Computed values

According to PBE+rVV10L, BaSrTiPbO6 in Pmm2 (+2.4% biaxial strain in the (001) plane) has an electron effective mass of 0.45 mₑ. According to optB88-vdW, Co2Pt3PdNi2 in Pmm2 (-3% biaxial strain in the (100) plane) has a magnetic moment of 0.8 μ_B/atom.